We ran r2SCAN on monoclinic CCrHfN (space group Cm, #8) and found that its average volume per atom is 10.6 Å^3/atom. We ran PBE on PtNi3Ge4 (space group Pm) and found that its enthalpy of formation is -0.35 eV per atom. When ilmenite-type O₃SnZn is calculated with PBEsol, the direction-averaged hole mass m_h (harmonic mean) is 2.833 m_e. When tetragonal CuFPPb (space group P4/mmm, #123) (same cell size and shape as SnCuPF) is calculated with PBE, the theoretical bandgap is 0.00 eV. When trigonal C₂Ge₂Si₃Sn (space group P3m1, #156) is calculated with PBEsol, the average volume per atom is 17.0 Å^3/atom. When Nb4C3Si (space group P63/mmc) is calculated with PBEsol, the unit-cell edge length a is 3.151 Å, the c-axis lattice parameter is 22.88 Å, the crystallographic density D_x is 7.355 g/cm^3 and the mean nearest-neighbour distance is 2.251 Å. When L12 Ni₃Pt (space group Pm3̄m, #221) is calculated with r2SCAN, the average volume per atom is 11.9 Å^3/atom. When trigonal CdS₂Zn (space group P3m1, #156) is calculated with MACE-MPA-0 (machine-learned potential), the enthalpy of formation is -0.70 eV per atom. We ran PBE on rhombohedral AlBiO₃ (space group R3̄c, #167) and found that its enthalpy of formation is -2.06 eV per atom. We ran MACE-MPA-0 (machine-learned potential) on trigonal AuPdSn₂ (space group P3̄1m, #162) and found that its B_0 is 82 GPa. We ran PBE on CsPbBrCl2 (space group P4/mmm) (+0.75% uniaxial strain along [001]) and found that its average volume per atom is 39.8 Å^3/atom. When rhombohedral CSTa₂ (space group R3̄m, #166) (biaxial ε_∥ = -3.6%, (101̄0) plane) is calculated with PBEsol, the strain perpendicular to the (101̄0) plane is 3.193 %. We ran r2SCAN on orthorhombic Ba₂O₉SrTi₃ (space group Pmm2, #25) (uniaxial strain ε = -1% along [100]) and found that its unit-cell edge length a is 3.920 Å, its lattice parameter b is 11.90 Å, its c-axis lattice parameter is 4.042 Å, its crystallographic density D_x is 5.722 g/cm^3, its mean nearest-neighbour distance is 2.084 Å and its shortest Ba–neighbor distance in the first coordination shell is 2.776 Å. When trigonal Co₇Ir₃ (space group P3m1, #156) is calculated with r2SCAN+rVV10, the density of electronic states g(E) within roughly 0.2 eV on either side of the Fermi level is 0.861 states/eV per atom, the spin polarization near E_F is -37.52 % and the highest spin moment of any atom is 2.030 μ_B. We ran SevenNet-0 (machine-learned potential) on tetragonal AlBiLu₂O₆ (space group I4/m, #87) and found that its lowest zone-center optical phonon frequency (negative if imaginary) is -299.1 1/cm. We ran LDA on monoclinic Ag₃Cu₃Sn₂ (space group Pm, #6) (uniaxial strain ε = +0.75% along [010]) and found that its density of electronic states g(E) within roughly 0.2 eV on either side of the Fermi level is 0.254 states/eV per atom, its E_strained − E_unstrained is 0.268 meV/atom and its uniaxial tensile stress (negative in compression) is 0.813 GPa.